| Formula | Symmetry | Method | Bulk elastic modulus [GPa] |
|---|---|---|---|
| TaZrSr₂O₆ | #225 | MACE-MPA-0 (machine-learned potential) | 160 |